DFT results

Crystal & Symmetry & Functional & Remark & Result \\
\hline
triclinic Cd2Zn4SeS5 & P1, No. 1 & r2SCAN meta-GGA & - & unit-cell edge length a 6.826 angstrom; cell length b 6.828 angstrom; c-axis lattice parameter 6.861 angstrom; density 4.594 g/cm^3; average nearest-neighbor distance 2.374 angstrom; shortest S–neighbor distance in the first coordination shell 2.321 angstrom \\
orthorhombic V2Ru2PtAu3 & Fmmm, No. 69 & r2SCAN meta-GGA & doubtful & density 14.85 g/cm^3; unit-cell edge length a 7.665 angstrom; cell length b 7.733 angstrom; c-axis lattice parameter 8.227 angstrom; average bond length from Pt to its 12 closest atoms 2.785 angstrom; average bond length from Au to its 12 closest atoms 2.785 angstrom \\
rhombohedral BaRh2Sn & R-3m, No. 166 & DFT (PBEsol) & - & average volume per atom 24.5 Å^3/atom \\
orthorhombic WAl2 & Cmcm, No. 63 & r2SCAN meta-GGA & - & average volume per atom 15.0 Å^3/atom \\